Calculated properties

- Mg2Zn3Se5 [I-4m2]: optB86b-vdW (remark: doubtful: it includes the strain energy of another functional's geometry) heat of formation -0.90 eV atom⁻¹
- TiPtPd [P4/nmm]: HSE heat of formation -0.92 eV atom⁻¹
- Cd2Hg2SeTe3 [Pmm2]: HSE heat of formation -0.45 eV atom⁻¹
- ScAu2Ga4 [R-3m]: r²SCAN heat of formation -0.41 eV atom⁻¹
- Sc6Sn2N [Fm-3m]: r²SCAN heat of formation -0.92 eV atom⁻¹
- In3Ga2N4As [R3m]: WC heat of formation -0.21 eV atom⁻¹
- Cu2In [R3m]: BEEF-vdW heat of formation 0.21 eV atom⁻¹; vs experiment: Cu2In (η, P63/mmc): formation enthalpy = -24 kJ/mol
- ScHfTi2C4 [P2/m]: LDA (remark: doubtful: it includes the strain energy of another functional's geometry) heat of formation -0.76 eV atom⁻¹
- MoSi2C3 [P6_3mc]: optB88-vdW heat of formation 0.07 eV atom⁻¹
- ordered Sn0.5Ge0.3Si0.2 [R3m]: r2SCAN+rVV10 (remark: doubtful: it includes the strain energy of another functional's geometry) heat of formation 0.16 eV atom⁻¹
- Ca3CoO6 [C2/m]: r2SCAN+rVV10 heat of formation -2.21 eV atom⁻¹
- Hg2Zn4S3Te3 [P3m1]: r²SCAN heat of formation -0.50 eV atom⁻¹